Computed values

Formula; Symmetry; System; Theory; Remark; Result
SnPtS2Se2; P2/m; two-dimensional crystal, 3-layer; r2SCAN+rVV10; -; ionization potential (IP) 6.07 eV
Hf4ZrC5; R-3m; -; PET-OMat-S (machine-learned potential); -; "isotropic shear modulus μ (Hill approximation) 165.6 GPa; VRH Young's modulus 401.1 GPa; elastic stiffness constant C11 447.1 GPa; elastic stiffness constant C12 118.1 GPa; elastic stiffness constant C13 128.8 GPa; elastic stiffness constant C33 435.4 GPa"
MgHgZnTe3; P3m1; -; HSE06@PBE; -; calculated VBM–CBM gap 1.25 eV
antifluorite Li2S(110) surface; -; thickness t = 8.1 Å; BLYP; doubtful: it includes the strain energy of another functional's geometry; surface energy γ 0.42 J m⁻²
Sc3TiN4; Pm-3m; neutral Ti-on-Sc antisite, 32-atom cell, from the pure elements; PET-OMat-S (machine-learned potential); -; formation enthalpy 0.38 eV
lonsdaleite (C); P63/mmc; (10-10) surface, 8.7 Å film, hydrogen-capped; DFT-PBEsol; -; "slab thickness between the outermost non-H nuclei 7.173 Å; smallest separation between two non-hydrogen atoms 1.525 Å"
LiPt6Zn; P4/mmm; neutral boron interstitial, 32-site supercell; DFT-PBEsol; -; maximum host-atom displacement 0.248 Å
GeSb2Te4; -; sheet; DFT-PBEsol; -; "calculated widest band gap in the vicinity of the Fermi level 0.249 eV; calculated electronic gap between occupied and empty levels 0.249 eV"
CaZn3O4; Amm2; N substituting for O (next to 2 Ca and 2 Zn), 12.5% N; HSE06@PBE; -; "calculated widest band gap in the vicinity of the Fermi level 2.406 eV; calculated electronic gap between occupied and empty levels 2.406 eV; M_tot per cell 1 μB; highest spin magnetic moment among all atomic sites 0.282 μB"
GaAlN2(11-20) surface; P3m1; thickness t = 9.4 Å; DFT-HSE06; -; calculated lowest direct band-gap energy E_dir 3.610 eV
MgBr2; -; two-dimensional crystal; DFT (LDA); -; ionization potential (IP) 7.44 eV
TaS2; -; niobium on the tantalum site in a sheet, Nb doping level: 25%; RPBE; -; density of states N(E) averaged over approximately EF ± 0.4 eV 0.443 states/eV per atom